Calculated properties

compound & space group & system & method & remark & result & observed \\
\hline
farringtonite-type MgCo$_2$(PO$_4$)$_2$ & - & (0 1 1) surface plane, top layer O, then Co, O, P and O, from the bulk band edges & r2SCAN+U & - & electron affinity χ 3.58 eV & - \\
Sc2TeO6 & P42/mnm & Te vacancy & r2SCAN with HSE06 band edges & - & luminescence band width at 300 K for capture of an electron by the defect with charge -3 0.80 eV & - \\
InTi4N3 & P63/mmc & (0001) surface, ending in half a plane of In over Ti & r²SCAN & - & outward displacement of the outermost In atoms relative to the slab centre -0.03 Å & - \\
C40 NbSi2 & P6222 & dilute Ga solute & r²SCAN & it replaces Si & E$_{sol}$ at the solubility limit 0.20 eV; ΔV on adding the solute 2.8 Å³ per solute atom & - \\
Na$_2$BeSiO$_4$ & P2$_1$/c, No. 14 & $\mathrm{Be_{Si}}$ & r2SCAN with HSE06 band edges & further charges may be stable & transition level ε(0/−) measured from the VBM 1.97 eV; transition level ε(0/−) measured down from the CBM 4.56 eV; transition level ε(−/2−) measured from the VBM 3.30 eV; transition level ε(−/2−) measured down from the CBM 3.23 eV & - \\
monoclinic Gd2O3 & C2/m & (100) surface, ending in GdO over O, from the bulk band edges & r²SCAN & - & electron affinity χ 0.47 eV & Gd2O3 (Ia-3): electron affinity 2.5 eV \\
Y$_2$BiO$_2$ & I4/mmm, No. 139 & (0 0 1) surface plane, top layer Y, then 2 O & r²SCAN & - & electron work function 3.99 eV & - \\
C$_4$H$_8$Li$_2$O$_8$ & P$\bar{1}$, No. 2 & $\mathrm{Va_{C}}$, Wyckoff site 2i, x = 0.38, y = 0.84, z = 0.17 & HSE06 & further charges may be stable & transition level ε(2+/0) measured from the VBM 1.73 eV; transition level ε(2+/0) measured down from the CBM 4.72 eV; transition level ε(0/2−) measured from the VBM 5.18 eV; transition level ε(0/2−) measured down from the CBM 1.27 eV & - \\
BaZn$_2$Si$_2$O$_7$ & Cmcm, No. 63 & neutral $\mathrm{Va_{Zn}}$, Zn-rich regime & r²SCAN & - & E$_f$ (unrelaxed) 7.81 eV; change in total magnetic moment 2 μ_B & - \\
β-Ga$_2$O$_3$ & - & Ga diffusion via vacancies, charge state -3 & CCSD(T) embedded in RPA+ & not checked against measurements & 2NN hop barrier (d = 3.11 Å) 2.47 eV & - \\
ordered Hg$_{0.5}$Cd$_{0.5}$Te & P$\bar{4}$m2, No. 115 & $\mathrm{Te_{Hg}}$, at the allowed chemical potentials that minimize its formation energy & r2SCAN+rVV10 with HSE06 band edges & further charges may be stable & formation energy with the Fermi level at midgap 1.39 eV & - \\
ordered AgTe$_{0.5}$S$_{1.5}$ & Cc, No. 9 & $\mathrm{N_{S}}$, Wyck. 4a, frac. coords. 0.23 0.23 0.1, most defect-favoring growth limit & r2SCAN with HSE06 band edges & further charges may be stable & formation energy with the Fermi level at midgap 3.39 eV & - \\
SrSiN2 & P21/c & Fe on Sr's site & r2SCAN with HSE06 band edges & - & number of unpaired electrons (q = +1) 5; number of unpaired electrons (q = 0) 4; number of unpaired electrons (q = -1) 3; number of unpaired electrons (q = -3) 1 & - \\
Cs$_2$Na$_3$TlO$_4$ & P2$_1$/c, No. 14 & (0 0 1) surface plane, top layer Na, then Na and O, from the bulk band edges & HSE06 & - & electron affinity χ 1.03 eV & - \\
Zn$_{0.733}$Pd$_{0.267}$S & F$\bar{4}$3m, No. 216 & substitutionally disordered alloy & r²SCAN & - & mean abs. μ$_{spin}$ in Pd spheres 0.14 μ_B & - \\
delta-GeS2 & I41/acd & Al on Ge's site & r2SCAN+rVV10 with HSE06 band edges & further charges may be stable & transition level ε(0/−) measured from the VBM 1.01 eV; transition level ε(0/−) measured down from the CBM 2.34 eV & - \\
24R-SiC & - & $\mathrm{P_{C}}$, crystallographic site 3a located at 0, 0, 0.11 & r2SCAN with HSE06 band edges & - & transition level ε(+/0) measured from the VBM 2.54 eV; transition level ε(+/0) measured down from the CBM 0.06 eV & SiC (4H, P63mc): defect level below the conduction band 60 meV (for P, donor, hexagonal site), defect level below the conduction band 93 meV (for P, 300 K, donor, cubic site) \\
Ba2Mg3F10 & C2/m & S on F's site, site 4i at 0.37 0 0.26, in the growth that favours it most & r2SCAN with HSE06 band edges & further charges may be stable & formation energy with the Fermi level at midgap 3.05 eV & - \\
Cu$_2$HgGeSeS$_3$ & Cm, No. 8 & $\mathrm{Mg_{Cu}}$ & r2SCAN with HSE06 band edges & further charges may be stable & transition level ε(+/0) measured from the VBM 0.94 eV; transition level ε(+/0) measured down from the CBM 0.01 eV & - \\
CsCuS$_4$ & P2$_1$2$_1$2$_1$, No. 19 & (0 1 0) surface plane, top layer S, then S (out of CsS), Cs (out of CsS) and CuS, from the bulk band edges & HSE06 & - & electron affinity χ 2.78 eV & - \\
Al$_4$TiO$_8$ & C2/m, No. 12 & $\mathrm{Si_{Al}}$, Wyckoff site 4i, x = 0.46, y = 0, z = 0.29 & r2SCAN with HSE06 band edges & further charges may be stable; Its formation energy is below zero at every Fermi level, so either the crystal takes up this defect in bulk, or a competing phase that would limit it isn't listed & transition level ε(+/0) measured from the VBM 3.17 eV; transition level ε(+/0) measured down from the CBM 1.01 eV & - \\
TaNbGaC & P6$_3$mc, No. 186 & (10$\bar{1}$0) surface plane, top layer Ga (out of TaNbGa), then TaNb (out of TaNbGa) and 2 C & r²SCAN & - & mean in-plane tensile surface stress 1.8 N/m & - \\
K$_2$Na$_4$Be$_2$O$_5$ & P4$_2$/mnm, No. 136 & $\mathrm{Be_{i}}$ & HSE06 & further charges may be stable & transition level ε(2+/+) measured from the VBM 2.89 eV; transition level ε(2+/+) measured down from the CBM 1.25 eV; transition level ε(+/0) measured from the VBM 3.88 eV; transition level ε(+/0) measured down from the CBM 0.27 eV & - \\
CuHg$_2$InS$_4$ & Pmn2$_1$, No. 31 & $\mathrm{Sn_{In}}$ & r2SCAN with HSE06 band edges & - & transition level ε(+/0) measured from the VBM 0.72 eV; transition level ε(+/0) measured down from the CBM 0.00 eV & - \\
Ba$_2$TbNbO$_6$ & I4/m, No. 87 & (1 1 0) surface plane, top layer O, then TbNbO$_2$, from the bulk band edges & HSE06 & 4f levels left out & ionization potential 6.32 eV & - \\
quartz (SiO$_2$) & P3$_2$21, No. 154 & ($\mathrm{C_{Si}}$–$\mathrm{C_{Si}}$) defect complex & HSE06 & C_Si–C_Si(0) may not be converged & transition level ε(+/0) measured from the VBM 2.50 eV; transition level ε(+/0) measured down from the CBM 5.28 eV & - \\
CaAl2Si2-type BaMg$_2$As$_2$ & - & $\mathrm{Va_{As}}$, at the allowed chemical potentials that minimize its formation energy & r2SCAN+rVV10 with HSE06 band edges & further charges may be stable & formation energy with the Fermi level at midgap 0.84 eV & - \\
K$_2$Nd(NO$_3$)$_5$·2H$_2$O & Fdd2, No. 43 & (1 1 0) surface plane, top layer O (out of O$_3$H), then O, NO (out of NO$_2$), half a layer of N, O (out of NO$_2$), OH, O$_2$H, K, NO$_2$, O$_2$H (out of O$_3$H) and O$_2$H, from the bulk band edges & r²SCAN & 4f levels left out & electron affinity χ 3.56 eV & - \\
α-Ge & - & ($\mathrm{N_{Ge}}$–$\mathrm{In_{Ge}}$) defect complex & HSE06 & - & pair binding energy (> 0 is attractive) for E$_F$ at the VBM 1.32 eV; pair binding energy (> 0 is attractive) for E$_F$ at midgap 1.25 eV; pair binding energy (> 0 is attractive) for E$_F$ at the CBM 0.61 eV; pair binding energy (> 0 is attractive) for neutral defects 1.63 eV & - \\
CuAu-I ordered InGaAs2 & P-4m2 & Si on In's site next to interstitial H, an ordered alloy & r²SCAN & - & transition level ε(2+/0) measured from the VBM 0.11 eV & - \\
PtGeSe & Pca2$_1$, No. 29 & $\mathrm{P_{Se}}$, at the allowed chemical potentials that minimize its formation energy & r2SCAN with HSE06 band edges & - & formation energy E$_f$ of the defect with charge 0 for a Fermi level at the top of the valence band 1.00 eV; formation energy E$_f$ of the defect with charge -1 for a Fermi level at the top of the valence band 1.00 eV & - \\
Fe$_2$Rh$_4$ZnGa & P4/mmm, No. 123 & (1 0 1) surface plane, top layer 2 Rh, then 2 Fe & r²SCAN & - & electron work function 4.32 eV & - \\